formula, symmetry, case, method, remark, result
delta-Sb2Te, -, -, hybrid DFT (HSE06), doubtful, average DOS within approximately ±0.4 eV of the Fermi level 0.111 states/eV per atom
corundum-type V2O3, R-3c, "lead incorporated on the vanadium sublattice (Pb_V), 1 in 16", HSEsol, -, average DOS within approximately ±0.4 eV of the Fermi level 0.014 states/eV per atom; total spin moment per cell 29 Bohr magnetons; largest on-site spin moment 1.681 Bohr magnetons
ordered Hf0.5Ti0.5N, P6_3/mmc, "neutral titanium on the hafnium site (Ti_Hf), 32-atom cell", WC, -, average DOS within approximately ±0.4 eV of the Fermi level 0.203 states/eV per atom
A15 V3Sn, Pm-3n, "silver incorporated on the vanadium sublattice (Ag_V), 1 in 24", HSE12s, -, average DOS within approximately ±0.4 eV of the Fermi level 0.641 states/eV per atom